Simulation summary

Formula, Space group, Functional, Remark, Bulk-to-shear modulus ratio, Longitudinal sound velocity [km s⁻¹], Speed of sound (transverse waves) [km s⁻¹], Debye velocity [km s⁻¹], θ_Debye [K], "κ_ph,min [W m⁻¹ K⁻¹]"
Pt4PdFe, "P4/mmm, no. 123", DFT (r2SCAN), "metallic, and in good metals electrons carry most of the heat", 3.18, 4.35, 2.05, 2.30, 279, 0.78
Ba3Y2O5Cl2, I4/mmm, DFT (r2SCAN), -, 2.07, 4.83, 2.62, 2.92, 319, 0.75
Ta2FeSi2, C2/m, DFT (r2SCAN), "metallic, and in good metals electrons carry most of the heat", 1.64, 5.86, 3.39, 3.77, 465, 1.2
Zr6CoCu, I4/mmm, DFT (r2SCAN), "metallic, and in good metals electrons carry most of the heat", 2.13, 4.98, 2.67, 2.99, 327, 0.78
Ir3RhSi2, "Pmc2_1, no. 26", DFT (r2SCAN), "metallic, and in good metals electrons carry most of the heat", 2.65, 5.32, 2.66, 2.99, 375, 1.1
BaCu2Ge3O9·H2O, "Cmcm, no. 63", DFT (r2SCAN), -, 2.00, 5.61, 3.07, 3.43, 450, 1.3
Sc5Co4Zn, P4/mmm, DFT (r2SCAN), "metallic, and in good metals electrons carry most of the heat", 1.55, 5.68, 3.34, 3.70, 436, 1.1
CoZr6Sb2, "P-62m, no. 189", DFT (r2SCAN), "metallic, and in good metals electrons carry most of the heat", 1.73, 5.41, 3.09, 3.44, 369, 0.84
Ag(C4H4N2)(NO2), "C2/c, no. 15", r2SCAN+rVV10, -, 3.75, 3.40, 1.51, 1.70, 234, 0.76
Al2Zn2YCa, "P-3m1, no. 164", DFT (r2SCAN), "metallic, and in good metals electrons carry most of the heat", 1.26, 5.37, 3.33, 3.67, 393, 0.87
In3Mg, "P4/mmm, no. 123", DFT (r2SCAN), "metallic, and in good metals electrons carry most of the heat", 5.73, 2.92, 1.10, 1.25, 128, 0.34
Ni2NbTe2Se, "P2_1/m, no. 11", r2SCAN+rVV10, "metallic, and in good metals electrons carry most of the heat", 1.84, 3.06, 1.72, 1.91, 205, 0.47